Simulation summary

HSE06 predicts that Sc$_2$RuNi intermetallic (Fm-3m, cubic) has a density of states within about 0.2 eV of the Fermi energy of 0.253 states/eV per atom and a Fermi velocity averaged over the Fermi surface of 6.560 10⁵ m/s.